Computed values

Compound, System, Theory, Remark, Mean I-Rh ICOHP (added I bonded to 4 Rh) [eV], Mean I-Rh bond order ICOBI (added I bonded to 4 Rh)
"initially bare Rh(100), after adsorbing 10.5 I per nm²", 1.15 nm² cell, r²SCAN+rVV10, "a rebuilt layer, which a real surface needn't reach; from a provisional projection; its electronic state is in doubt; r2SCAN+rVV10's magnetism here may be an artefact", -1.68, 0.27